1. RuO2 [#136], Cl hopping between interstitial positions, kick-out configuration with Cl in place of O at the energy minimum, transport along the fastest axis [001], 1 bar Cl2 atmosphere, hypothetical dilute solution with no compound forming: PBEsol + harmonic transition-state theory on rescaled r2SCAN geometries and vibrations (remark: not checked against measurements; run without spin, though r2SCAN would give the crystal moments; one saddle of the network is mostly a move of host atoms, with an assumed prefactor; an unconverged hop may be higher; reaching this path from the most stable site may cost more) base-10 logarithm of the permeability in atoms per meter per second at 100 °C -58.6, base-10 logarithm of the permeability in atoms per meter per second at 400 °C -24.8, base-10 logarithm of the permeability in atoms per meter per second at 800 °C -9.0
2. Ni3Si [#221], He hopping between interstitial positions, at 1 bar He, assuming a dilute solution and no compound formation: r2SCAN+rVV10 + harmonic transition-state theory on rescaled r2SCAN geometries and vibrations (remark: not checked against measurements) base-10 logarithm of the permeability in atoms per meter per second at 100 °C -60.0, base-10 logarithm of the permeability in atoms per meter per second at 400 °C -25.7, base-10 logarithm of the permeability in atoms per meter per second at 800 °C -9.7
3. Ti2AlC [#194], P hopping between interstitial positions, fastest diffusion direction, in the (001) plane, p(PH3) = p(H2) = 1 bar, assuming a dilute solution and no compound formation: r2SCAN + harmonic transition-state theory (remark: not checked against measurements; beyond the dilute limit, so only a formal value) base-10 logarithm of the permeability in atoms per meter per second at 100 °C 24.6, base-10 logarithm of the permeability in atoms per meter per second at 400 °C 24.0, base-10 logarithm of the permeability in atoms per meter per second at 800 °C 23.9
4. Ta [Im-3m], S migration by the interstitial mechanism, under 1 bar each of H2S and H2, as if the solution stayed dilute and no compound formed: PBEsol + harmonic transition-state theory on rescaled r2SCAN geometries and vibrations (remark: not checked against measurements) base-10 logarithm of the permeability in atoms per meter per second at 100 °C 3.6, base-10 logarithm of the permeability in atoms per meter per second at 400 °C 10.7, base-10 logarithm of the permeability in atoms per meter per second at 800 °C 14.1